First-principles data

1. amorphous SiO2 film surface with an areal OH density of 4.1/nm², reaction O-[C5H13O2Si]* + MoO2Cl2 → O-MoOCl2(O[C5H13O2Si])* at a full inhibitor layer of trimethoxy(propyl)silane (bound by Si(nPr)(OMe)3 + H* → SiC5H13O2* + CH4O; 2.8 per nm²), surface cell area 1.45 nm², p = 10 Pa: transition-state theory on r²SCAN+rVV10 (remark: not checked against measurements; one patch of a glass that a learned potential made; the slab has a lower form; with estimated vibrations) log10 of the prefactor of the reaction from the adsorbed state in s⁻¹ at 400 °C 11.4, log k (base 10, k in s⁻¹) for the surface reaction from the adsorbed state at 400 °C 2.6
2. clean (0001) surface of ruthenium, reaction [C2H5S]* + Ru(tmm)(CO)3 → [C2H5S]Ru(tmm)(CO)2* + CO (Ru(tmm)(CO)3 = tricarbonyl(trimethylenemethane)ruthenium) at a full inhibitor layer of ethanethiol (bound by EtSH → C2H5S* + ½ H2; 6.3 per nm²), surface cell area 1.57 nm², p = 10 Pa: transition-state theory on r²SCAN+rVV10 (remark: not checked against measurements; from a constrained structure, not a true saddle; with estimated vibrations) log10 of the prefactor of the reaction from the adsorbed state in s⁻¹ at 250 °C 12.5, log k (base 10, k in s⁻¹) for the surface reaction from the adsorbed state at 250 °C -37.3
3. amorphous Al2O3 with 7.2 OH per nm², carrying the product of Mo(C6H6)2 → Mo(C6H6)* + C6H6, reaction Mo(C6H6)* + H2 → MoH(C6H6·H)*, 1.11 nm² cell, gas at 10 Pa: transition-state theory on r²SCAN+rVV10 (remark: not checked against measurements; a lower path may exist; one patch of a glass that a learned potential made; the precursor's own reaction is doubtful; the slab has a lower form; with estimated vibrations) log10 of the prefactor of the reaction from the adsorbed state in s⁻¹ at 250 °C 13.4, log k (base 10, k in s⁻¹) for the surface reaction from the adsorbed state at 250 °C 2.8
4. amorphous Si3N4 surface with 4.3 NH2 nm⁻² and 4.3 NH nm⁻², reaction BuCCH → C6H10* (in which the surface's Si-N bond parts; BuCCH = 1-hexyne), surface cell area 1.16 nm², p = 10 Pa: transition-state theory on r²SCAN+rVV10 (remark: this method missed its lab check on sticking probabilities; its edge-sharing tetrahedra may be unusually reactive; one patch of a glass that a learned potential made; the slab has a lower form; with estimated vibrations) log10 of the prefactor of the reaction from the adsorbed state in s⁻¹ at 250 °C 12.1, log k (base 10, k in s⁻¹) for the surface reaction from the adsorbed state at 250 °C -9.8
5. bare W(110), reaction Mo(NtBu)2(NMe2)2 → Mo(NtBu)(NMe2)2* + NtBu* (Mo(NtBu)2(NMe2)2 = bis(tert-butylimido)bis(dimethylamido)molybdenum) at a full inhibitor layer of pyridine (bound by pyridine → C5H4N* + ½ H2; 4.7 per nm²), 1.48 nm² cell, gas at 10 Pa: transition-state theory on r²SCAN+rVV10 (remark: not checked against measurements; a surface atom is drawn up, over an unknown barrier; from a constrained structure, not a true saddle; with estimated vibrations) log10 of the prefactor of the reaction from the adsorbed state in s⁻¹ at 250 °C 9.2, log k (base 10, k in s⁻¹) for the surface reaction from the adsorbed state at 250 °C -51.2